Calculated properties

hexagonal Hg3AsS4Cl in P63mc by r²SCAN → formation energy from the elements -0.33 eV per atom